Q: What does RPBE-D3//r2SCAN+rVV10 give for NEt3 adsorbed on Si(100)-(2×1), with one OH and one H on each dimer, and every OH on the same side of the row (not dissociated, surface concentration 0.85E14 cm-2) (remark: not checked against measurements)?
A: The electronic adsorption energy ΔE_ads, exothermic negative is -0.86 eV.

Q: What does ωB97M-V//r2SCAN+rVV10 give for CH3F adsorbed on the α-cristobalite SiO2 (101) surface (4.9 single silanols nm⁻²) (not dissociated, surface concentration 0.61E14 cm-2) (remark: the same calculation in r2SCAN+rVV10 missed its lab check)?
A: The electronic adsorption energy ΔE_ads, exothermic negative is -0.40 eV.

Q: What does ωB97M-V//r2SCAN+rVV10 give for trisilylamine adsorbed on hydroxylated monoclinic HfO2(-111), with 2.3 terminal OH and 2.3 bridging OH per nm² (not dissociated, surface concentration 0.76E14 cm-2) (remark: not checked against measurements)?
A: The electronic adsorption energy ΔE_ads, exothermic negative is -1.48 eV.

Q: What does r2SCAN+rVV10 give for Si2Cl6 on an a-Al2O3 surface with an OH density of 7.2 nm⁻² (not dissociated, surface concentration 0.90E14 cm-2) (remark: not checked against measurements; one small patch, and a learned potential made the glass; the surface is metastable, as it has a lower form; a bond of the surface opens)?
A: The electronic adsorption energy ΔE_ads, exothermic negative is -1.37 eV.